First-principles data

Calculations on the reaction Si-O + NH3 → Si-NH2 + H-O of one molecule with one Si-O bond in fluorosilicate glass (SiOF) with 7% F (modelled as Si36F8O68) (at one 1.62 Å bond picked as typical, with the attacked Si bonded to 4 O, and the leaving O to 2 Si at an angle of 141° to the bond) with rev-vdW-DF2 on r2SCAN+rVV10 geometries (remark: barely checked against measurements; the glass is a bond-switching model; probably about 0.2 eV too low, to judge by coupled cluster on molecules) yield an E(TS) − E(free molecule) − E(empty glass) of 1.46 eV and a reaction barrier measured from the molecule's most stable state beside the bond of 1.87 eV.

Calculations on GaEt3 adsorbed on Si(100)-(2×1), with one OH and one H on each dimer, and every OH on the same side of the row (0.85 intact molecules per nm²) with r2SCAN+rVV10 yield an adsorbate net charge from Bader analysis of -0.04 e and a ΔE_vac on adsorption of 0.38 eV.

Calculations on gaseous IrCp(CO)(PH3) (name: carbonyl(cyclopentadienyl)(phosphine)iridium) with r2SCAN-D4//ωB97X-D3(BJ) (remark: not checked against measurements; the ion is at best metastable; a dipole-bound anion wouldn't show in this basis) yield an EA_ad of 0.13 eV.

With r²SCAN, we obtain for a free-standing [100] nanowire (d = 1.64 nm) of tantalum arsenide TaAs [I41md] (42-atom Ta21As21 repeat unit) (remark: partly reconstructed from the ideal cut; magnetic here, unlike the bulk, perhaps spuriously; functionals differ widely on its moments; its moments gain little, and may vanish with more k-points) a Fermi-level DOS per atom of 0.438 states/(eV atom).